According to DFT-PBEsol, a neutral In monovacancy in Heusler InAg2Dy (under indium-rich conditions) has a ΔE_f of 2.59 eV.